First-principles data

When TiMnCo2Pt2Al2 [P-4m2, No. 115] is calculated with DFT (r2SCAN), the elastic stiffness C11 is 325 GPa, the elastic stiffness C12 is 78.1 GPa, the elastic stiffness C13 is 142 GPa, the elastic stiffness C33 is 257 GPa, the elastic stiffness C44 is 122 GPa and the elastic stiffness C66 is 56.3 GPa.
When AgAuF4 [C2/c, No. 15] is calculated with r2SCAN+rVV10, the elastic stiffness C11 is 62.9 GPa, the elastic stiffness C12 is 37.3 GPa, the elastic stiffness C13 is 37.7 GPa, the elastic stiffness C22 is 78.2 GPa, the elastic stiffness C23 is 50.3 GPa and the elastic stiffness C33 is 52.4 GPa.